compound; case; method; remark; most negative segregation energy among the sites, from the most stable site in bulk Mo (negative = attractive) [eV]
Sc at the symmetric Σ3 (111)[1-10] tilt GB in body-centered cubic Mo; 1.45 solute atoms per nm²; GGA-PBEsol; the same calculation in r2SCAN missed its lab check; -0.31